Simulation summary

MgHfCu$_4$ (F$\bar{4}$3m), Pt-on-Cu substitution (PtCu), on 1 of 16 sublattice sites by MS-B86bl => density of electronic states g(E) within roughly 0.4 eV on either side of the Fermi level 0.446 states/eV per atom
CrIr$_3$ (Pmmn) by r2SCAN meta-GGA => density of electronic states g(E) within roughly 0.4 eV on either side of the Fermi level 0.845 states/eV per atom
BaAgAlH$_6$ (F$\bar{4}$3m), Cd-on-Al substitution (CdAl), on 1 of 4 sublattice sites by TPSS => density of electronic states g(E) within roughly 0.4 eV on either side of the Fermi level 0.075 states/eV per atom
V$_2$Mo$_2$Ge$_3$Si$_5$ (Amm2), Mn-on-vanadium substitution (Mn$_\text{V}$) (next to 3 Ge and 7 Si), on 1 of 6 sublattice sites by DFT (PBEsol) => density of electronic states g(E) within roughly 0.4 eV on either side of the Fermi level 0.339 states/eV per atom
Ba2Pd3Ga4Sn (C222) by HISS => density of electronic states g(E) within roughly 0.4 eV on either side of the Fermi level 0.434 states/eV per atom
CsLiHgF6 (P312) by HSE06 hybrid DFT (remark: doubtful: the cells may differ in a second way, such as a distortion that only some of them made, so their differences needn't come from the stated change) => density of electronic states g(E) within roughly 0.4 eV on either side of the Fermi level 0.560 states/eV per atom
Pt$_3$Cu$_2$ (P4/m) by r2SCAN+SOC => density of electronic states g(E) within roughly 0.4 eV on either side of the Fermi level 0.862 states/eV per atom
TaSiC$_2$ (Cm) by OFR2 => density of electronic states g(E) within roughly 0.4 eV on either side of the Fermi level 0.319 states/eV per atom
U3Cu4Ge4 (C2/m), As substituting for Ge (6-fold site), 1 in 12 by PBEsol+SOC => density of electronic states g(E) within roughly 0.4 eV on either side of the Fermi level 1.489 states/eV per atom, net μ$_{spin}$ per cell 18.96 Bohr magnetons, maximum atom-resolved spin moment 1.908 Bohr magnetons, maximum absolute local orbital moment 2.348 Bohr magnetons
NbPd6Zn (P4/mmm), neutral Nb-on-Zn antisite, 32-atom cell by HSE06 hybrid DFT => density of electronic states g(E) within roughly 0.4 eV on either side of the Fermi level 0.231 states/eV per atom
HfMoCN (P31m), Bi substituting for Mo (3-fold site), 1 in 9 by BEEF-vdW => density of electronic states g(E) within roughly 0.4 eV on either side of the Fermi level 0.328 states/eV per atom
rock-salt HfC (Fm$\bar{3}$m), Ga-on-Hf substitution (GaHf), on 1 of 16 sublattice sites by r2SCAN+D3(BJ) => density of electronic states g(E) within roughly 0.4 eV on either side of the Fermi level 0.192 states/eV per atom